DFT results

r2SCAN gives MoTe7S8O32 (P1, #1) (no spin) a heat of formation of -1.09 eV atom⁻¹. r2SCAN predicts that Ir3ScB2 (P6/mmm, #191) has a heat of formation of -0.69 eV atom⁻¹.